r2SCAN meta-GGA predicts that a Ga atom (bonded to 4 O at 1.79 to 1.88 Å) in amorphous In-Ga-O with In:Ga = 1:5 (defect-free, quenched sample 6) (remark: such values missed their lab check; a learned potential made the glass) has a nuclear quadrupole coupling constant C_Q of ⁷¹Ga of -14.8 MHz and a ηQ of 0.71.

r2SCAN meta-GGA gives a Ga atom (bonded to 4 O; to 5 O without the defect; 2.36 Å from the defect) at an O vacancy (charge +2; the missing O was bonded to 3 Ga; nearest metals Ga at 2.4 Å, Ga at 2.7 Å, Ga at 2.8 Å, Ga at 3.0 Å and Ga at 3.0 Å) in a-Ga2O3 (remark: such values missed their lab check; a learned potential made the glass) a nuclear quadrupole coupling constant C_Q of ⁷¹Ga of -13.0 MHz and a ηQ of 0.52.

LAK on r2SCAN geometries gives a Ga atom (bonded to 4 O; 3.89 Å from the defect) at an O vacancy (charge +2; the missing O was bonded to 2 In, 1 Ga and 1 Zn; nearest metals In at 2.3 Å, Zn at 2.3 Å, In at 2.9 Å, Ga at 2.9 Å and Ga at 3.4 Å) in amorphous oxide with a metal composition of In:Ga:Zn = 2:3:1 (remark: such values missed their lab check; a learned potential made the glass) a nuclear quadrupole coupling constant C_Q of ⁷¹Ga of -16.6 MHz.

HSE06 on r2SCAN geometries gives a Ga atom (bonded to 4 O; 3.08 Å from the defect) at an O vacancy holding two H (charge 0; as two H on metals; the missing O was bonded to 2 Ga and 2 Zn; nearest metals Zn at 1.7 Å, Ga at 2.0 Å, Ga at 2.2 Å, Zn at 2.4 Å and Zn at 3.5 Å) in amorphous Ga-Zn oxide (Ga:Zn = 2:1) (remark: such values missed their lab check; a learned potential made the glass) a nuclear quadrupole coupling constant C_Q of ⁷¹Ga of -9.8 MHz.

r2SCAN meta-GGA gives a Ga atom (bonded to 5 O; 3.65 Å from the defect) at an O vacancy (charge 0; the missing O was bonded to 3 Ga and 1 Zn; nearest metals Ga at 1.6 Å, Ga at 1.8 Å, Ga at 2.1 Å, Zn at 2.7 Å and Ga at 3.5 Å) in amorphous Ga-Zn-O with Ga:Zn = 5:1 (remark: such values missed their lab check; a learned potential made the glass) a nuclear quadrupole coupling constant C_Q of ⁷¹Ga of 14.7 MHz and a ηQ of 0.85.

LAK on r2SCAN geometries predicts that a Ga atom (bonded to 4 O; 2.90 Å from the defect) at an O vacancy holding two H (charge 0; as two H on metals; the missing O was bonded to 1 In and 2 Zn; nearest metals Zn at 2.0 Å, In at 2.0 Å, Zn at 2.3 Å, In at 3.2 Å and Ga at 3.5 Å) in amorphous In-Ga-Zn oxide (In:Ga:Zn = 3:1:2) (remark: such values missed their lab check; a learned potential made the glass) has a nuclear quadrupole coupling constant C_Q of ⁷¹Ga of 12.1 MHz.

r2SCAN meta-GGA gives a Ga atom (with a share of the trapped electrons; neighbours O at 1.85, 1.85 and 2.03 Å; nearest metal Ga at 2.49 Å; 1.55 Å from the defect) at an O vacancy holding one H (charge -1; as H on metal; the missing O was bonded to 2 Ga and 1 Zn; nearest metals Ga at 1.5 Å, Ga at 1.5 Å, Zn at 2.0 Å, Zn at 3.8 Å and In at 3.8 Å) in a-InGaZnO4 (remark: such values missed their lab check; a learned potential made the glass; metals trap two of the electrons, and in HSE06 such forms are almost never as stable as charge +1; the sign means little, as η is near 1) a nuclear quadrupole coupling constant C_Q of ⁷¹Ga of 31.6 MHz and a ηQ of 0.94.

r2SCAN meta-GGA gives a Ga atom (bonded to 4 O; 3.77 Å from the defect) at an O vacancy (charge +2; the missing O was bonded to 1 In, 1 Ga and 1 Zn; nearest metals Ga at 2.1 Å, Zn at 2.1 Å, In at 2.2 Å, Ga at 3.1 Å and Ga at 3.3 Å) in amorphous oxide with a metal composition of In:Ga:Zn = 3:2:1 (remark: such values missed their lab check; a learned potential made the glass) a nuclear quadrupole coupling constant C_Q of ⁷¹Ga of -17.9 MHz and a ηQ of 0.25.

HSE06 on r2SCAN geometries gives a Ga atom (bonded to 4 O at 1.78 to 1.91 Å) in amorphous In-Ga-O with In:Ga = 2:1 (defect-free, quenched sample 7) (remark: such values missed their lab check; a learned potential made the glass) a nuclear quadrupole coupling constant C_Q of ⁷¹Ga of -24.4 MHz.

LAK on r2SCAN geometries gives a Ga atom (bonded to 4 O; 3.62 Å from the defect) at an O vacancy holding one H (charge -1; as H on metal; the missing O was bonded to 1 Ga and 3 Zn; nearest metals Zn at 1.7 Å, Zn at 1.9 Å, Ga at 2.2 Å, Zn at 2.6 Å and Ga at 3.2 Å) in amorphous Ga-Zn oxide (Ga:Zn = 1:1) (remark: such values missed their lab check; a learned potential made the glass; metals trap two of the electrons) a nuclear quadrupole coupling constant C_Q of ⁷¹Ga of 16.9 MHz.

r2SCAN meta-GGA predicts that a Ga atom (bonded to 4 O; 3.64 Å from the defect) at an O vacancy (charge 0; the missing O was bonded to 1 In, 1 Ga and 2 Zn; nearest metals Zn at 1.7 Å, In at 1.7 Å, Zn at 1.8 Å, Ga at 2.4 Å and Ga at 3.6 Å) in amorphous oxide with a metal composition of In:Ga:Zn = 1:4:1 (remark: such values missed their lab check; a learned potential made the glass) has a nuclear quadrupole coupling constant C_Q of ⁷¹Ga of 11.2 MHz and a ηQ of 0.40.

r2SCAN meta-GGA gives a Ga atom (neighbours O at 1.85, 1.87, 1.93 and 2.02 Å; H at 1.72 Å; nearest metal Ga at 2.89 Å; 1.72 Å from the defect) at interstitial H (charge -1; as H on metal; nearest metals Ga at 1.7 Å, In at 1.9 Å, Ga at 3.0 Å, Ga at 3.3 Å and In at 3.3 Å) in amorphous In-Ga-O with In:Ga = 1:2 (remark: such values missed their lab check; a learned potential made the glass; usually not the lowest form at this charge) a nuclear quadrupole coupling constant C_Q of ⁷¹Ga of -11.4 MHz and a ηQ of 0.11.

HSE06 on r2SCAN geometries predicts that a Ga atom (with a share of the trapped electrons; neighbours O at 1.83, 1.94 and 1.94 Å; nearest metal Ga at 2.41 Å; 3.44 Å from the defect) at interstitial H (charge -1; as a hydroxyl; nearest metals Ga at 2.3 Å, Zn at 2.6 Å, Zn at 2.7 Å, Ga at 2.7 Å and Ga at 3.4 Å) in amorphous Ga-Zn oxide (Ga:Zn = 1:5) (remark: such values missed their lab check; a learned potential made the glass; metals trap two of the electrons, and in HSE06 such forms are almost never as stable as charge +1) has a nuclear quadrupole coupling constant C_Q of ⁷¹Ga of 29.2 MHz and a ηQ of 0.53.

LAK on r2SCAN geometries gives a Ga atom (neighbours O at 1.82, 1.83 and 1.90 Å; H at 1.70 Å; nearest metal Zn at 3.08 Å; 1.7 Å from the defect) at an O vacancy holding one H (charge +1; as H on metal; the missing O was bonded to 1 Ga and 2 Zn; nearest metals Zn at 1.8 Å, Ga at 1.8 Å, Ga at 2.8 Å, Zn at 2.9 Å and Zn at 3.4 Å) in amorphous oxide with a metal composition of In:Ga:Zn = 1:3:6 (remark: such values missed their lab check; a learned potential made the glass) a nuclear quadrupole coupling constant C_Q of ⁷¹Ga of -18.2 MHz and a ηQ of 0.82.

HSE06 on r2SCAN geometries gives a Ga atom (with a share of the trapped electrons; neighbours O at 1.86, 1.87 and 1.92 Å; nearest metal In at 2.64 Å; 1.7 Å from the defect) at an O vacancy (charge 0; the missing O was bonded to 1 In, 1 Ga and 1 Zn; nearest metals In at 1.3 Å, Ga at 1.7 Å, Zn at 3.2 Å, In at 3.4 Å and Zn at 3.5 Å) in amorphous oxide with a metal composition of In:Ga:Zn = 1:2:1 (remark: such values missed their lab check; a learned potential made the glass; includes a lasting rearrangement of the glass) a nuclear quadrupole coupling constant C_Q of ⁷¹Ga of -13.9 MHz and a ηQ of 0.79.

HSE06 on r2SCAN geometries predicts that a Ga atom (bonded to 4 O; 3.25 Å from the defect) at an O vacancy holding two H (charge 0; as two H on metals; the missing O was bonded to 2 In and 2 Zn; nearest metals Zn at 1.8 Å, In at 2.2 Å, In at 2.4 Å, Zn at 2.6 Å and Ga at 3.3 Å) in amorphous In-Ga-Zn oxide (In:Ga:Zn = 1:1:2) (remark: such values missed their lab check; a learned potential made the glass) has a nuclear quadrupole coupling constant C_Q of ⁷¹Ga of 15.6 MHz.

HSE06 on r2SCAN geometries gives a Ga atom (bonded to 4 O; 3.60 Å from the defect) (the higher in coupling of 2 such) at an O vacancy holding one H (charge +1; as H on metal; the missing O was bonded to 1 Ga and 3 Zn; nearest metals Ga at 1.8 Å, Zn at 2.3 Å, Zn at 2.4 Å, Zn at 2.5 Å and Zn at 3.6 Å) in amorphous Ga-Zn oxide (Ga:Zn = 1:2) (remark: such values missed their lab check; a learned potential made the glass) a nuclear quadrupole coupling constant C_Q of ⁷¹Ga of 18.6 MHz.

HSE06 on r2SCAN geometries gives a Ga atom (bonded to 4 O at 1.85 to 1.92 Å) in amorphous oxide with a metal composition of In:Ga:Zn = 1:3:2 (defect-free, quenched sample 8) (remark: such values missed their lab check; a learned potential made the glass) a nuclear quadrupole coupling constant C_Q of ⁷¹Ga of -17.2 MHz.

HSE06 on r2SCAN geometries gives a Ga atom (with a share of the trapped electrons; neighbours O at 1.86, 1.89 and 1.94 Å; nearest metal In at 2.69 Å; 1.48 Å from the defect) at an O vacancy with one H 3.2 Å away (charge -1; as H on metal; the missing O was bonded to 1 In, 1 Ga and 2 Zn; the metals nearest to the vacant site are Ga at 1.5 Å, In at 1.9 Å, Zn at 2.2 Å, In at 3.0 Å and In at 3.6 Å) in amorphous oxide with a metal composition of In:Ga:Zn = 2:1:2 (remark: such values missed their lab check; a learned potential made the glass; metals trap two of the electrons, and in HSE06 such forms are almost never as stable as charge +1; the sign means little, as η is near 1) a nuclear quadrupole coupling constant C_Q of ⁷¹Ga of -16.1 MHz and a ηQ of 0.91.